{"compound": "magnesium fluorozirconate", "space_group": "#148", "method": "TM", "remark": "doubtful: it relaxed to a cell whose proportions differ from the given one's by over 8%", "E_f [eV/atom]": -3.74}
{"compound": "In₄P₂AsSb", "space_group": "#156", "method": "HSE06 hybrid DFT", "E_f [eV/atom]": -0.26}
{"compound": "Li₄SrAs₂", "space_group": "#166", "method": "r2SCAN meta-GGA", "E_f [eV/atom]": -1.02}
{"compound": "zirconium monosilicide", "space_group": "#221", "method": "DFT-LDA", "E_f [eV/atom]": -0.43, "lab value": "ZrSi (phase not stated): formation enthalpy = -155 kJ/mol (298 K)"}